Simulation summary

vdW-DF-C09 run on VSnO4 (Cmmm), (100) surface, 13.0 Å film finished: IP = 6.62 eV
GGA-PBEsol run on PbSnSeTe (11-20) (R3m), slab thickness = 8.8 Å finished: IP = 4.61 eV
SCAN run on MgGeN2 (11-20) (P3m1), slab thickness = 8.0 Å finished: IP = 5.13 eV
PBE0@PBE run on CdZnTe2 (11-20) (R3m), slab thickness = 8.8 Å finished: IP = 6.08 eV